First-principles data

PET-MAD-S 1.6+D3(BJ) (machine-learned potential) run on A-type Sc₂O₃ (0001) surface, 11.1 Å thick film finished: γ_surf = 0.9 J m-2
r²SCAN run on In₃PAsSb (100) surface (Imm2, No. 44), 10.9 Å thick film (remark: doubtful: it includes the strain energy of another functional's geometry) finished: γ_surf = 0.5 J m-2
PET-OMAD-S (machine-learned potential) run on trigonal Te (101̄1) surface (P3₁21, No. 152), 18.9 Å thick film (remark: doubtful: the cells may differ in a second way, such as a distortion that only some of them made, so their differences needn't come from the stated change) finished: γ_surf = 0.1 J m-2
PBEsol run on chalcopyrite CuGaSe2 (I-42d), (110) surface, 7.9 Å film finished: γ_surf = 0.4 J m-2